Task: estimate the scalar-relativistic MP2 result for the Mg–Tl pair (neutral atoms, isolated) (zero of energy at infinitely separated atoms, lowest electronic state obtained) (remark: not checked against measurements; lacks spin-orbit coupling, which matters here).
Answer: interaction energy at a separation of 0.9 Å 200.3 eV, interaction energy at a separation of 1 Å 128.6 eV, interaction energy at a separation of 1.1 Å 82.87 eV, interaction energy at a separation of 1.2 Å 54.35 eV, interaction energy at a separation of 1.3 Å 36.35 eV and interaction energy at a separation of 1.4 Å 24.76 eV

Q: What does scalar-relativistic Hartree-Fock give for the C–Mn pair (neutral atoms, isolated) (zero of energy at infinitely separated atoms, lowest electronic state obtained) (remark: not checked against measurements)?
A: The interaction energy at a separation of 1.4 Å is 3.314 eV.

Q: What does scalar-relativistic MP2 give for the Ne–Na pair (neutral atoms, isolated) (zero of energy at infinitely separated atoms, lowest electronic state obtained) (remark: not checked against measurements)?
A: The interaction energy at a separation of 0.35 Å is 788.3 eV, the interaction energy at a separation of 0.4 Å is 554.7 eV, the interaction energy at a separation of 0.45 Å is 400.3 eV, the interaction energy at a separation of 0.5 Å is 296.4 eV, the interaction energy at a separation of 0.6 Å is 175.8 eV and the interaction energy at a separation of 0.7 Å is 116.7 eV.

Q: What does scalar-relativistic CCSD(T) give for the Cl–Ca pair (neutral atoms, isolated) (zero of energy at infinitely separated atoms, lowest electronic state obtained) (remark: not checked against measurements)?
A: The interaction energy at a separation of 1.1 Å is 57.42 eV, the interaction energy at a separation of 1.2 Å is 39.87 eV, the interaction energy at a separation of 1.3 Å is 28.11 eV, the interaction energy at a separation of 1.4 Å is 19.04 eV, the interaction energy at a separation of 1.5 Å is 12.13 eV and the interaction energy at a separation of 1.6 Å is 7.116 eV.

Q: What does scalar-relativistic Hartree-Fock give for an isolated pair of neutral As and Ag atoms (lowest electronic state found, relative to the separate atoms) (remark: not checked against measurements)?
A: The interaction energy at a separation of 1.4 Å is 28.97 eV, the interaction energy at a separation of 1.5 Å is 18.86 eV, the interaction energy at a separation of 1.6 Å is 12.29 eV, the interaction energy at a separation of 1.8 Å is 5.049 eV, the interaction energy at a separation of 2 Å is 1.787 eV and the interaction energy at a separation of 2.2 Å is 0.346 eV.

Task: estimate the scalar-relativistic LDA result for the N–Hf pair (neutral atoms, isolated) (zero of energy at infinitely separated atoms, lowest electronic state obtained) (remark: not checked against measurements; lacks spin-orbit coupling, which matters here).
Answer: interaction energy at a separation of 1.4 Å -3.578 eV and interaction energy at a separation of 1.5 Å -5.936 eV

Q: What does scalar-relativistic PBE0 give for the Ar–Ta pair (neutral atoms, isolated) (zero of energy at infinitely separated atoms, lowest electronic state obtained) (remark: not checked against measurements; lacks spin-orbit coupling, which matters here)?
A: The interaction energy at a separation of 1.6 Å is 13.14 eV, the interaction energy at a separation of 1.8 Å is 5.932 eV, the interaction energy at a separation of 2 Å is 2.635 eV, the interaction energy at a separation of 2.2 Å is 1.221 eV, the interaction energy at a separation of 2.4 Å is 0.629 eV and the interaction energy at a separation of 2.6 Å is 0.366 eV.

Task: estimate the scalar-relativistic MP2 result for an isolated pair of neutral B and Cd atoms (lowest electronic state found, relative to the separate atoms) (remark: not checked against measurements).
Answer: interaction energy at a separation of 1.5 Å 5.099 eV, interaction energy at a separation of 1.6 Å 3.174 eV, interaction energy at a separation of 1.8 Å 1.017 eV, interaction energy at a separation of 2 Å 0.673 eV and interaction energy at a separation of 2.2 Å 0.341 eV

Task: estimate the scalar-relativistic LDA result for the isolated neutral Bi–Bi diatomic system (zero of energy at infinitely separated atoms, lowest electronic state obtained) (remark: not checked against measurements; lacks spin-orbit coupling, which matters here).
Answer: interaction energy at a separation of 2 Å 2.911 eV, interaction energy at a separation of 2.2 Å -1.590 eV, interaction energy at a separation of 2.4 Å -3.403 eV and interaction energy at a separation of 2.6 Å -3.848 eV

Task: estimate the scalar-relativistic Hartree-Fock result for the P–Co pair (neutral atoms, isolated) (zero of energy at infinitely separated atoms, lowest electronic state obtained) (remark: not checked against measurements).
Answer: interaction energy at a separation of 1.8 Å 2.651 eV and interaction energy at a separation of 2 Å 0.991 eV

Task: estimate the scalar-relativistic PBE0 result for an isolated pair of neutral Ar and Se atoms (lowest electronic state found, relative to the separate atoms) (remark: not checked against measurements).
Answer: interaction energy at a separation of 1.1 Å 75.79 eV, interaction energy at a separation of 1.2 Å 49.58 eV, interaction energy at a separation of 1.3 Å 32.33 eV, interaction energy at a separation of 1.4 Å 21.08 eV, interaction energy at a separation of 1.5 Å 13.80 eV and interaction energy at a separation of 1.6 Å 9.091 eV

Task: estimate the scalar-relativistic r2SCAN result for the As–Kr pair (neutral atoms, isolated) (zero of energy at infinitely separated atoms, lowest electronic state obtained) (remark: not checked against measurements).
Answer: interaction energy at a separation of 0.7 Å 601.1 eV, interaction energy at a separation of 0.8 Å 357.2 eV, interaction energy at a separation of 0.9 Å 225.7 eV, interaction energy at a separation of 1 Å 148.8 eV, interaction energy at a separation of 1.1 Å 100.3 eV and interaction energy at a separation of 1.2 Å 68.09 eV